Simulation summary

* 2H-barium nickelate in #194: r2SCAN, for its lowest face surface energy 0.69 J/m², ionisation energy of the face 3.88 eV
* SiSe in Cmc21: r2SCAN, for its lowest face surface energy 0.04 J/m², ionisation energy of the face 4.92 eV
* B2 FeCo in #221: r2SCAN, for its lowest face surface energy 2.67 J/m², work function 4.92 eV